Calculated properties

r2SCAN predicts that tetragonal BaCaAlO3Cl [P4/nmm] has a density of 4.51 g cm⁻³, an energy relative to the most stable decomposition products of 127 meV atom⁻¹ and a cohesive energy (E_coh) of 5.59 eV per atom.

r2SCAN+rVV10 gives the cubic PaB12 (331) surface [Fm-3m] a surface energy per unit area of 3.57 J m-2.

r2SCAN predicts that Mg2C [Fm-3m] (no spin) has a density of 2.53 g cm⁻³ and a cohesive energy (E_coh) of 3.52 eV per atom. In experiments on Mg2C (cubic, Fm-3m), the density is 2.503 g/cm³.

HSE06 predicts that monoclinic Bi3SbSe6 [P21/m] has a calculated VBM–CBM gap of 1.15 eV.

r2SCAN gives tetragonal Lu2Ni4SiP3 [P4mm] an average volume per atom of 13.6 Å³ per atom.

r2SCAN predicts that tetragonal LiPd2Tl [I4/mmm] has a heat of formation of -0.41 eV per atom.

r2SCAN predicts that the monoclinic La2MgRu2 (11-1) surface [C2/c] has a work function of 2.76 eV.

HSE06 predicts that orthorhombic Li3SbS4 [Pmn21] has a calculated VBM–CBM gap of 3.36 eV.

r2SCAN predicts that Ag8Al8OS15 [C2] has a heat of formation of -0.98 eV per atom.

RPBE gives the orthorhombic TiGaGe (010) surface [Cmcm] a ΔE_ads of undissociated H2O at the RPBE level of -0.25 eV.

rev-vdW-DF2 gives rhombohedral Bi3InS6 [R3m] a magnetic moment per atom of 0.00 μB per atom.

r2SCAN+rVV10 predicts that Ag4Cd3Sn2Se9 [P1] has an average volume per atom of 27.7 Å³ per atom.